Calculated properties

Within r2SCAN on r2SCAN+rVV10 geometries, a surface O atom (bonded to Si, and to Si of the adsorbate; level with the adsorbate-free surface's top heavy atom) beside the adsorbed product of the step O-SiMe2(NMe2)* + H → O-SiMe(NMe2)(CH2)* + H2 (earlier: SiMe2(NMe2)2 binds at O-H and loses NMe2 as HNMe2) on (101)-oriented α-cristobalite SiO$_{2}$ with a single-silanol surface concentration of 4.9 × 10¹⁴ cm⁻² (coverage 0.61 per nm²) (remark: the product may have lower forms) is found to have an initial-state Bader charge of O (no core hole) of -1.63 e and a Bader atomic charge q(O) in the core-hole final state, hole charge counted of -0.91 e.